ordered GaP0.5As0.5 [P21/m, No. 11], neutral P monovacancy, pure-element reservoirs, 32-atom supercell
functional: PET-OMat-S (machine-learned potential)
defect formation energy: 2.1 eV

intermetallic VRuAg2 [P4/nmm, No. 129], neutral antisite Ru on the Ag sublattice (next to 8 Ag and 4 Ru), pure-element reservoirs, 32-atom supercell
functional: MS-B86bl
remark: doubtful: it includes the strain energy of another functional's geometry
defect formation energy: 1.2 eV

intermetallic Ag3In5 [Pmm2, No. 25], neutral In monovacancy (site 4 of 5), supercell size: 32 atoms, chemical potential limit: In-rich
functional: BEEF-vdW
remark: doubtful: it includes the strain energy of another functional's geometry
defect formation energy: -0.3 eV

vanadium molybdenum germanide (VMo5Ge2) [P-4m2, No. 115], neutral antisite Ge on the Mo sublattice (next to 2 V), pure-element reservoirs, 32-atom supercell
functional: r²SCAN
defect formation energy: 2.0 eV

intermetallic Sc3HfCu2 [P4/mmm, No. 123], neutral Sc monovacancy (8-fold site), pure-element reservoirs, 24-atom supercell
functional: N12
remark: doubtful: it includes the strain energy of another functional's geometry
defect formation energy: 2.6 eV

magnesium phosphide (Mg5P8) [C2/m, No. 12], neutral P monovacancy (site 3 of 3), supercell size: 26 atoms, chemical potential limit: P-rich
functional: HSE
remark: doubtful: it includes the strain energy of another functional's geometry
defect formation energy: 1.7 eV

Sn2SSe3 [Pmn21], neutral Se-on-S antisite, 24-atom cell, from the pure elements
functional: rev-vdW-DF2
defect formation energy: 0.2 eV

ZnGa5O8 [I-4m2], neutral Zn-on-Ga antisite (4-fold site), 28-atom cell, from the pure elements
functional: GGA-PBEsol
defect formation energy: -1.3 eV

Y3GeC [Cmcm, No. 63], neutral N interstitial, pure-element reservoirs, 30-atom supercell
functional: HSE
remark: doubtful: it includes the strain energy of another functional's geometry
defect formation energy: -2.3 eV

intermetallic Au9Ag2Sn [P4/mmm, No. 123], neutral antisite Sn on the Ag sublattice, pure-element reservoirs, 24-atom supercell
functional: MACE-MPA-0 (machine-learned potential)
defect formation energy: 0.0 eV

Ti8C5O3 [R-3m], neutral Ti vacancy (next to 4 C and 2 O), 32-atom cell, from the pure elements
functional: HSE
remark: doubtful: it includes the strain energy of another functional's geometry
defect formation energy: 5.0 eV

intermetallic Sr2Rh5Zn5 [Pmmm, No. 47], neutral Ar interstitial, pure-element reservoirs, 24-atom supercell
functional: HSE
remark: doubtful: it includes the strain energy of another functional's geometry
defect formation energy: 4.3 eV

Ba2SrB2O6 [C2/m, No. 12], neutral Li interstitial, pure-element reservoirs, 33-atom supercell
functional: GGA-PBEsol
remark: doubtful: the cell isn't fully relaxed
defect formation energy: 1.3 eV

BaAu3Bi3 [P63/m], neutral Ba-on-Bi antisite, 28-atom cell, from the pure elements
functional: MS1
remark: doubtful: it includes the strain energy of another functional's geometry
defect formation energy: -1.8 eV

AgBrCl, neutral Cl monovacancy in a sheet, pure-element reservoirs, 36-atom supercell
functional: HSE
remark: doubtful: it includes the strain energy of another functional's geometry
defect formation energy: 0.2 eV

V2OF4 [P-1, No. 2], neutral O monovacancy, pure-element reservoirs, 28-atom supercell
functional: r²SCAN
defect formation energy: 5.1 eV